{"compound": "rubidium yttrium osmium oxide Rb2YOsO6", "space_group": "Fm-3m, no. 225", "method": "DFT-r2SCAN", "electrons per atom (filled shells, Rb 4p)": 5.9, "band centre from the Fermi level (filled shells, Rb 4p) [eV]": -10.05, "electrons per atom (filled shells, Y 4d)": 1.3, "band centre from the Fermi level (filled shells, Y 4d) [eV]": -4.07, "electrons per atom (filled shells, Os 5d)": 4.8, "band centre from the Fermi level (filled shells, Os 5d) [eV]": -6.32}